We ran PBE0 on VEuO4 (I41/amd) (geometry: r2SCAN) and found that its computed E_g (direct) is 4.25 eV. When europium iron garnet (Fe5Eu3O12) is calculated with RPBE, the formation energy per atom is -1.81 eV per atom.